r²SCAN+U predicts that ZnMnFeO4 (space group C2/c, no. 15) has a calculated band gap of 1.11 eV.
r²SCAN+U gives Pb4MnO5 (space group P21/m, no. 11) a net magnetic moment of 0.00 μB per atom.